CaCuAgIn in F-43m by r2SCAN -> plasma frequency 6.49 eV, rms Fermi velocity 8.84 ×10⁵ m/s, resistivity times mean free path 10.9 ×10⁻¹⁶ Ω m²
Ti5Fe3 in P4/mmm by r2SCAN -> plasma frequency 3.39 eV, rms Fermi velocity 2.94 ×10⁵ m/s, resistivity times mean free path 13.4 ×10⁻¹⁶ Ω m², lowest plasma frequency 2.30 eV, highest plasma frequency 3.82 eV, resistivity times mean free path along best axis 10.6 ×10⁻¹⁶ Ω m²
YPdCu2Ga4 in R-3m by r2SCAN -> plasma frequency 5.26 eV, rms Fermi velocity 7.19 ×10⁵ m/s, resistivity times mean free path 13.3 ×10⁻¹⁶ Ω m², lowest plasma frequency 3.55 eV, highest plasma frequency 5.94 eV, resistivity times mean free path along best axis 10.7 ×10⁻¹⁶ Ω m²
La2Pd4Zn3Ga in P-4m2 by r2SCAN -> plasma frequency 4.04 eV, rms Fermi velocity 4.78 ×10⁵ m/s, resistivity times mean free path 15.3 ×10⁻¹⁶ Ω m², lowest plasma frequency 3.12 eV, highest plasma frequency 4.43 eV, resistivity times mean free path along best axis 12.4 ×10⁻¹⁶ Ω m²
CaLaY2Te4 in P2/m by r2SCAN+rVV10 -> plasma frequency 4.02 eV, rms Fermi velocity 6.20 ×10⁵ m/s, resistivity times mean free path 20.0 ×10⁻¹⁶ Ω m², lowest plasma frequency 3.81 eV, highest plasma frequency 4.27 eV, resistivity times mean free path along best axis 18.1 ×10⁻¹⁶ Ω m²
Ti2CuSi2 in C2/m by r2SCAN -> plasma frequency 2.99 eV, rms Fermi velocity 3.10 ×10⁵ m/s, resistivity times mean free path 17.9 ×10⁻¹⁶ Ω m², lowest plasma frequency 2.71 eV, highest plasma frequency 3.33 eV, resistivity times mean free path along best axis 15.1 ×10⁻¹⁶ Ω m²
SrLaMnO4 in Cmcm by r2SCAN+U -> plasma frequency 1.45 eV, rms Fermi velocity 2.75 ×10⁵ m/s, resistivity times mean free path 83.1 ×10⁻¹⁶ Ω m², lowest plasma frequency 0.41 eV, highest plasma frequency 1.76 eV, resistivity times mean free path along best axis 57.9 ×10⁻¹⁶ Ω m²
Ca4GeAs in P4/mmm by r2SCAN -> plasma frequency 2.62 eV, rms Fermi velocity 4.21 ×10⁵ m/s, resistivity times mean free path 30.9 ×10⁻¹⁶ Ω m², lowest plasma frequency 2.53 eV, highest plasma frequency 2.79 eV, resistivity times mean free path along best axis 26.8 ×10⁻¹⁶ Ω m²
VCrNi6 in Amm2 by r2SCAN -> plasma frequency 3.09 eV, rms Fermi velocity 2.14 ×10⁵ m/s, resistivity times mean free path 12.1 ×10⁻¹⁶ Ω m², lowest plasma frequency 2.87 eV, highest plasma frequency 3.32 eV, resistivity times mean free path along best axis 10.3 ×10⁻¹⁶ Ω m²
Fe3PtAs4 in Pm by r2SCAN -> plasma frequency 2.70 eV, rms Fermi velocity 3.09 ×10⁵ m/s, resistivity times mean free path 23.5 ×10⁻¹⁶ Ω m², lowest plasma frequency 2.21 eV, highest plasma frequency 2.93 eV, resistivity times mean free path along best axis 20.0 ×10⁻¹⁶ Ω m²
MnCoNi2 in P4/mmm by r2SCAN -> plasma frequency 6.32 eV, rms Fermi velocity 5.93 ×10⁵ m/s, resistivity times mean free path 8.42 ×10⁻¹⁶ Ω m², lowest plasma frequency 6.23 eV, highest plasma frequency 6.50 eV, resistivity times mean free path along best axis 7.90 ×10⁻¹⁶ Ω m²
YAu2Ga in R-3m by r2SCAN -> plasma frequency 6.64 eV, rms Fermi velocity 9.55 ×10⁵ m/s, resistivity times mean free path 11.0 ×10⁻¹⁶ Ω m², lowest plasma frequency 5.43 eV, highest plasma frequency 7.16 eV, resistivity times mean free path along best axis 9.79 ×10⁻¹⁶ Ω m²
SmCo12B6 in R-3m by r2SCAN -> plasma frequency 2.75 eV, rms Fermi velocity 2.23 ×10⁵ m/s, resistivity times mean free path 17.3 ×10⁻¹⁶ Ω m², lowest plasma frequency 2.44 eV, highest plasma frequency 2.89 eV, resistivity times mean free path along best axis 17.1 ×10⁻¹⁶ Ω m²
BaAu4As2 in C2/m by r2SCAN+rVV10 -> plasma frequency 2.56 eV, rms Fermi velocity 5.11 ×10⁵ m/s, resistivity times mean free path 41.6 ×10⁻¹⁶ Ω m², lowest plasma frequency 1.39 eV, highest plasma frequency 3.53 eV, resistivity times mean free path along best axis 23.9 ×10⁻¹⁶ Ω m²
PdAu2Bi2Sb2 in C2/m by r2SCAN+rVV10 -> plasma frequency 5.29 eV, rms Fermi velocity 8.10 ×10⁵ m/s, resistivity times mean free path 15.2 ×10⁻¹⁶ Ω m², lowest plasma frequency 4.81 eV, highest plasma frequency 5.65 eV, resistivity times mean free path along best axis 13.8 ×10⁻¹⁶ Ω m²
Sc4NiGa in C2/c by r2SCAN -> plasma frequency 1.91 eV, rms Fermi velocity 1.81 ×10⁵ m/s, resistivity times mean free path 26.5 ×10⁻¹⁶ Ω m², lowest plasma frequency 1.64 eV, highest plasma frequency 2.21 eV, resistivity times mean free path along best axis 20.0 ×10⁻¹⁶ Ω m²
TaCoRhPd in Pmmm by r2SCAN -> plasma frequency 3.26 eV, rms Fermi velocity 3.91 ×10⁵ m/s, resistivity times mean free path 23.2 ×10⁻¹⁶ Ω m², lowest plasma frequency 2.53 eV, highest plasma frequency 3.60 eV, resistivity times mean free path along best axis 17.4 ×10⁻¹⁶ Ω m²
CuPdSe2 in P-1 by r2SCAN -> plasma frequency 1.91 eV, rms Fermi velocity 2.58 ×10⁵ m/s, resistivity times mean free path 38.0 ×10⁻¹⁶ Ω m², lowest plasma frequency 1.22 eV, highest plasma frequency 2.36 eV, resistivity times mean free path along best axis 27.7 ×10⁻¹⁶ Ω m²
TiTa2Rh in P4mm by r2SCAN -> plasma frequency 5.10 eV, rms Fermi velocity 5.48 ×10⁵ m/s, resistivity times mean free path 11.0 ×10⁻¹⁶ Ω m², lowest plasma frequency 3.59 eV, highest plasma frequency 5.70 eV, resistivity times mean free path along best axis 8.88 ×10⁻¹⁶ Ω m²
La3PtGa3 in Imm2 by r2SCAN -> plasma frequency 2.35 eV, rms Fermi velocity 2.46 ×10⁵ m/s, resistivity times mean free path 23.6 ×10⁻¹⁶ Ω m², lowest plasma frequency 1.50 eV, highest plasma frequency 3.05 eV, resistivity times mean free path along best axis 14.7 ×10⁻¹⁶ Ω m²
CaLaBiFeO6 in Pc by r2SCAN+U -> plasma frequency 0.80 eV, rms Fermi velocity 2.30 ×10⁵ m/s, resistivity times mean free path 181 ×10⁻¹⁶ Ω m², lowest plasma frequency 0.75 eV, highest plasma frequency 0.83 eV, resistivity times mean free path along best axis 166 ×10⁻¹⁶ Ω m²
Sc5Zr3 in Pmm2 by r2SCAN -> plasma frequency 2.08 eV, rms Fermi velocity 2.10 ×10⁵ m/s, resistivity times mean free path 26.0 ×10⁻¹⁶ Ω m², lowest plasma frequency 1.64 eV, highest plasma frequency 2.73 eV, resistivity times mean free path along best axis 16.0 ×10⁻¹⁶ Ω m²
NdAuSn in P63/mmc by r2SCAN -> plasma frequency 2.40 eV, rms Fermi velocity 4.01 ×10⁵ m/s, resistivity times mean free path 42.8 ×10⁻¹⁶ Ω m², lowest plasma frequency 1.53 eV, highest plasma frequency 2.74 eV, resistivity times mean free path along best axis 34.6 ×10⁻¹⁶ Ω m²
TiAu3Al2 in P63/mmc by r2SCAN -> plasma frequency 2.60 eV, rms Fermi velocity 3.04 ×10⁵ m/s, resistivity times mean free path 24.6 ×10⁻¹⁶ Ω m², lowest plasma frequency 2.25 eV, highest plasma frequency 2.75 eV, resistivity times mean free path along best axis 22.8 ×10⁻¹⁶ Ω m²